{"compound": "WCl5 adsorbed on bare C54-TiSi2(001)", "system": "coverage 0.64 per nm², intact", "method": "r²SCAN+rVV10", "remark": "the thin slab distorts; the surface is metastable, as it has a lower form; at best metastable, as a reacted form is lower in r2SCAN+rVV10", "shortest bond from adsorbate W to surface Ti [Å]": 3.10, "shortest bond from adsorbate Cl to surface Ti [Å]": 2.35, "shortest bond from adsorbate W to surface Si [Å]": 2.49, "largest change in W-Cl bond length on adsorption [Å]": 0.381}